DFT results

A15 Mo3Ge (Pm-3n), Ga substituting for Ge, 12.5% Ga | r2SCAN meta-GGA | DOS within ~0.4 eV of E<sub>F</sub>: 0.478 states/eV per atom
Hf3ZrSe5Te3 (Pm), I substituting for Se (site 2 of 5), 1 in 10 | TPSS | theoretical HOMO-LUMO gap: 0.000 eV
(100)-oriented tetragonal Mg<sub>2</sub>SnSiN<sub>4</sub> surface (I-4, #82), 7.1-Å-thick slab | DFT (PBE) | ⟨d<sub>NN</sub>⟩: 1.862 Å | film thickness measured between the outermost atomic centers: 6.420 Å | minimum atomic pair distance r<sub>min</sub>: 1.716 Å
(11-20)-oriented rhombohedral RuRh surface (R-3m, #166), 5.3-Å-thick slab | PW91 (remark: doubtful: it includes the strain energy of another functional's geometry) | γ<sub>surf</sub>: 2.6 J/m2
fluorite-type cobalt disilicide (Fm-3m, #225), nickel at the cobalt position, substituted fraction x = 1/8 | DFT (PBEsol) | DOS within ~0.4 eV of E<sub>F</sub>: 0.298 states/eV per atom
monoclinic GeSi<sub>5</sub>N<sub>8</sub> (Pm, #6), sulfur at the nitrogen position (site 5 of 8), substituted fraction x = 1/16 | MACE-MPA-0 (machine-learned potential) | substitutional energy: 2.9 eV
hexagonal boron nitride (BN) (P-6m2, #187) | non-SCC DFTB+LJ (tight binding) (remark: doubtful) | effective mass of electrons: 0.78 m0
trigonal Ge<sub>2</sub>Si (P3m1, #156), neutral missing germanium atom (next to 1 Ge and 3 Si), 24 atoms per supercell | mBJ (remark: doubtful) | net spin magnetisation per cell: 0.185 μB | largest single-site spin moment (m<sub>max</sub>): 0.095 μB
L12 Fe3Ni (Pm-3m) | SevenNet-0 (machine-learned potential) | average volume per atom: 12 Å3/atom
cubic Ba<sub>3</sub>Sr (Fm-3m, #225) | DFT (PBEsol) | average volume per atom: 57 Å3/atom
Li2O (R-3m), N substituting for O, under +2% of biaxial strain in the (111) plane, 25% N | PBEsol+D3(BJ) | net spin magnetisation per cell: 1 μB | largest single-site spin moment (m<sub>max</sub>): 0.585 μB
Ga<sub>6</sub>Te<sub>3</sub>Se<sub>2</sub>S, two-dimensional crystal | DFT (PBEsol) | formation enthalpy: -0.4 eV atom⁻¹
cubic Mn<sub>8</sub>Ru<sub>4</sub>Si<sub>3</sub>Ge (P-43m, #215) | vdW-DF (remark: doubtful: the average over energy may be far from the value at the Fermi level itself, and can even change the other way) | degree of spin polarisation around E<sub>F</sub>: 77.63 %
hexagonal Ta<sub>2</sub>NbN<sub>3</sub> (P-6, #174), bismuth at the tantalum position (3-fold site), 25% Bi substitution | rev-vdW-DF2 | DOS within ~0.4 eV of E<sub>F</sub>: 0.251 states/eV per atom
tetragonal tungsten digermanide (WGe<sub>2</sub>) (I4/mmm, #139), (100) surface plane, 8.3-Å-thick slab | SevenNet-0 (machine-learned potential) | γ<sub>surf</sub>: 1.1 J/m2
(0001)-oriented rh-diindium trioxide surface, 9.7-Å-thick slab | PBE+D3 | electron affinity: 5.3 eV [measured: In2O3 (Ia-3): electron affinity = 4.5 eV]
(101)-oriented L10 NiCu surface, 8.0-Å-thick slab | DFT (PBE) (remark: doubtful: it includes the strain energy of another functional's geometry) | γ<sub>surf</sub>: 1.9 J/m2
FeSi-type AuBe | r²SCAN+D3(BJ)-ATM | DOS within ~0.2 eV of E<sub>F</sub>: 0.247 states/eV per atom
Cs3RbBr2I2 (R-3m) | DFT (PBE) | m<sub>h</sub>* (harmonic average over directions): 1.903 m0
tetragonal LiCuZr<sub>4</sub>S<sub>8</sub> (I-4m2, #119), neutral missing sulfur atom (next to 1 Cu and 3 Zr), 28 atoms per supercell | DFT (PBE) | mean outward displacement of first-shell atoms from the defect site: 0.458 Å | greatest distance moved by any host atom: 0.578 Å
rhombohedral AlBAs<sub>2</sub> (R3m, #160), germanium at the boron position, substituted fraction x = 1/7 | rSCAN (remark: doubtful: it includes the strain energy of another functional's geometry) | substitutional energy: -0.2 eV
orthorhombic SrAg<sub>2</sub> (Imma, #74) | PET-OMat-S (machine-learned potential) | formation enthalpy: -0.3 eV atom⁻¹
(10-10)-oriented hexagonal PdNiSi surface (P-62m, #189), 16.0-Å-thick slab | r2SCAN meta-GGA | DOS within ~0.2 eV of E<sub>F</sub>: 0.285 states/eV per atom
orthorhombic Ti<sub>2</sub>GaAl (Cmmm, #65), neutral missing gallium atom, 32-atom simulation cell, with respect to the elemental phases | r2SCAN meta-GGA (remark: doubtful: it includes the strain energy of another functional's geometry) | formation enthalpy: 2.9 eV
BaSrTi2O6 (P4/mmm) | rigid-ion Morse (force field) | average volume per atom: 12 Å3/atom
monoclinic Al<sub>2</sub>Cu (P2/m, #10) | r²SCAN+rVV10 | DOS within ~0.2 eV of E<sub>F</sub>: 0.269 states/eV per atom
orthorhombic Ti<sub>2</sub>N<sub>2</sub>O (Cmc2<sub>1</sub>, #36) | DFT (PBEsol) | G<sub>VRH</sub>: 27.99 GPa | Hill Young's modulus E<sub>H</sub>: 76.90 GPa | Voigt-Reuss-Hill Poisson ratio ν<sub>VRH</sub>: 0.374 | longitudinal wave speed c<sub>L</sub> in a polycrystal: 6.971 km s⁻¹ | polycrystalline transverse sound velocity: 3.130 km s⁻¹
orthorhombic LaYHf<sub>2</sub>O<sub>7</sub> (Imma, #74), neutral missing oxygen atom (site 3 of 4), 44-atom simulation cell, with respect to the elemental phases | r2SCAN meta-GGA (remark: doubtful: it includes the strain energy of another functional's geometry) | formation enthalpy: 6.3 eV
Cu7Au2Zn3 (P321) | PET-OMAD-S (machine-learned potential) | average volume per atom: 13 Å3/atom
(010)-oriented monoclinic Sn<sub>2</sub>Si<sub>3</sub>CGe<sub>4</sub> surface (Cm, #8), 7.8-Å-thick slab | PW91 (remark: doubtful: it includes the strain energy of another functional's geometry) | γ<sub>surf</sub>: 0.7 J/m2
monoclinic Sc<sub>3</sub>Al<sub>2</sub>InN<sub>6</sub> (C2/m, #12) | mBJ | m<sub>h</sub>* (harmonic average over directions): 0.651 m0
(110)-oriented cubic Li<sub>2</sub>AuGa surface (F-43m, #216), 8.7-Å-thick slab | r²SCAN+D3(BJ) (remark: doubtful: it includes the strain energy of another functional's geometry) | γ<sub>surf</sub>: 1.1 J/m2